Computed values

SbBF8 (1 3 0) surface (Cmcm) | r²SCAN+rVV10 | surface energy 0.1 J/m2
rubidium hexafluorotitanate(IV) (Rb2TiF6) (P-3m1), (10-10)-oriented surface | r²SCAN+U+rVV10 | surface energy 0.3 J/m2
VZnBiCaO6 (0 3 1) surface (Ama2) | r²SCAN | surface energy 0.6 J/m2
PtMg3 (1 1 0) surface (Pm-3m), different surface termination | r²SCAN | surface energy 1.1 J/m2
Mn2SnO6 (P-31m), (10-11) surface | r²SCAN | surface energy 1.3 J/m2
Hg2Au (10-16) surface (P6_3/mmc) | r²SCAN+rVV10 (remark: perhaps lowered by a distortion) | surface energy 0.5 J/m2
ZnLa2BaO5 (1 0 1) surface (I4/mcm) | r²SCAN | surface energy 1.0 J/m2
Cd2Sr3As2Se2 (0 5 1) surface (Pnnm) | r²SCAN+rVV10 | surface energy 0.7 J/m2
TcBaO3 (20-21) surface (P6_3/mmc) | r²SCAN | surface energy 1.2 J/m2
TaKN2 (10-17) surface (R-3m) | r²SCAN+rVV10 | surface energy 1.0 J/m2
α-LiAlO2 (R-3m), (10-14) surface | r²SCAN | surface energy 1.1 J/m2
AlCdAg2CsS4 (1 0 0) surface (P2/c) | r²SCAN+rVV10 | surface energy 0.2 J/m2
Ni3ZnC (Pm-3m), (100) surface, no spin | r²SCAN | surface energy 1.7 J/m2
SrMoN2 (P63/mmc), (11-21) surface | r²SCAN | surface energy 0.9 J/m2
Rh4Co3Ge (3 1 2) surface (I4/mmm) | r²SCAN | surface energy 2.0 J/m2
HfTa2Nb2W12Os2 (R-3m), (10-11) surface | r²SCAN | surface energy 3.5 J/m2
layered lithium niobite (0001) surface | r²SCAN (remark: may be polar) | surface energy 2.3 J/m2
Mg2Zr3N5 (Immm), (101) surface | GGA-PBEsol | surface energy 1.7 J/m2
Al2YLaO6 (0 1 0) surface (Pmn2_1) | r²SCAN | surface energy 1.6 J/m2
HfCuKS3 (0 0 1) surface (Cmcm) | r²SCAN+rVV10 | surface energy 0.7 J/m2
PdRuHf2As2 (2 1 1) surface (I-42d) | r²SCAN (remark: may be polar) | surface energy 1.9 J/m2
barium aluminum silicate (BaAl2Si2O8) (P-3), (0001)-oriented surface, different surface termination | r²SCAN (remark: may be polar) | surface energy 2.1 J/m2
Ru7Ti6Sc (12-32) surface (R-3) | r²SCAN | surface energy 3.0 J/m2
GaBa3N3 (0 0 1) surface (C2/m) | r²SCAN | surface energy 0.5 J/m2